| Compound | Theory | Remark | Result |
|---|---|---|---|
| a-Hf0.76Ti0.13La0.11O1.94 | r2SCAN with HSE06's shift | a learned potential made the glass | computed Tauc gap 4.374 eV; refractive index at 633 nm 2.128 |
| a-Ta0.52Ti0.28Nb0.2O2.36 | r2SCAN with HSE06's shift | a learned potential made the glass | computed Tauc gap 4.322 eV; refractive index at 633 nm 2.172 |
| amorphous Si88B12 oxynitride with 84% N | r2SCAN with HSE06's shift | a learned potential made the glass | computed Tauc gap 4.574 eV; refractive index at 633 nm 1.951 |
| amorphous lanthanum aluminum oxynitride (La0.55Al0.45O0.965N0.357) | r2SCAN with HSE06's shift | a learned potential made the glass | computed Tauc gap 3.737 eV; refractive index at 633 nm 2.090 |
| amorphous Ti56Al30Ge14 oxide | r2SCAN with HSE06's shift | a learned potential made the glass | computed Tauc gap 4.155 eV; refractive index at 633 nm 2.117 |
| a-Ge0.4S0.29Se0.19Te0.12 | r2SCAN with HSE06's shift | a learned potential made the glass; this method failed a lab check: Tauc gap, between like materials | computed Tauc gap 1.183 eV |
| amorphous aluminum hafnium oxynitride (Al0.69Hf0.31O1.51N0.096) | r2SCAN with HSE06's shift | a learned potential made the glass | computed Tauc gap 5.209 eV; refractive index at 633 nm 1.856 |
| Si–Al–P–O glass (17.2 at.% Si, 9.4 at.% Al, 7.1 at.% P and 66.3 at.% O) | r2SCAN with HSE06's shift | a learned potential made the glass | computed Tauc gap 7.137 eV; refractive index at 633 nm 1.479 |
| a-Al0.76Ti0.24O1.62 | r2SCAN with HSE06's shift | a learned potential made the glass | computed Tauc gap 4.358 eV; refractive index at 633 nm 1.876 |
| amorphous zirconium aluminum oxynitride (Zr0.91Al0.09O1.35N0.403) | r2SCAN with HSE06's shift | a learned potential made the glass | computed Tauc gap 3.610 eV; refractive index at 633 nm 2.360 |
| a-B0.49Si0.4P0.11O1.81 | r2SCAN with HSE06's shift | a learned potential made the glass | computed Tauc gap 7.899 eV; refractive index at 633 nm 1.483 |
| a-Ge0.44S0.31Te0.18Se0.07 | r2SCAN with HSE06's shift | a learned potential made the glass; this method failed a lab check: Tauc gap, between like materials | computed Tauc gap 0.835 eV |
| amorphous Zr61Ti21Y18 oxide | r2SCAN with HSE06's shift | a learned potential made the glass | computed Tauc gap 4.490 eV; refractive index at 633 nm 2.189 |
| a-Se0.89As0.11 | r2SCAN with HSE06's shift | a learned potential made the glass; this method failed a lab check: Tauc gap, between like materials | computed Tauc gap 1.428 eV |
| amorphous Hf42La31Zr16Ti11 oxide | r2SCAN with HSE06's shift | a learned potential made the glass | computed Tauc gap 4.644 eV; refractive index at 633 nm 2.101 |
| amorphous Ge50Se29Te21 | r2SCAN with HSE06's shift | a learned potential made the glass; this method failed a lab check: Tauc gap, between like materials | computed Tauc gap 0.451 eV |
| amorphous Zr58Hf23Sr19 oxide | r2SCAN with HSE06's shift | a learned potential made the glass | computed Tauc gap 5.193 eV; refractive index at 633 nm 2.084 |
| amorphous La71Hf20Al9 oxide | r2SCAN with HSE06's shift | a learned potential made the glass | computed Tauc gap 5.121 eV; refractive index at 633 nm 2.026 |
| a-Ge0.51Ta0.49O2.24 | r2SCAN with HSE06's shift | a learned potential made the glass | computed Tauc gap 4.955 eV; refractive index at 633 nm 1.894 |
| a-Si0.44Se0.26Ge0.16Te0.14 | r2SCAN with HSE06's shift | a learned potential made the glass; this method failed a lab check: Tauc gap, between like materials | computed Tauc gap 0.951 eV |
| a-Ta0.16Ti0.12Te0.72O2.08 | r2SCAN with HSE06's shift | a learned potential made the glass | computed Tauc gap 3.616 eV; refractive index at 633 nm 2.218 |
| a-Se0.69Ge0.17Sn0.14 | r2SCAN with HSE06's shift | a learned potential made the glass; this method failed a lab check: Tauc gap, between like materials | computed Tauc gap 1.346 eV |
| a-Sn0.63Hf0.19Al0.1In0.08O1.91 | r2SCAN with HSE06's shift | a learned potential made the glass | computed Tauc gap 3.012 eV; refractive index at 633 nm 2.032 |
| a-Hf0.45Si0.32Al0.23O1.89 | r2SCAN with HSE06's shift | a learned potential made the glass | computed Tauc gap 6.023 eV; refractive index at 633 nm 1.808 |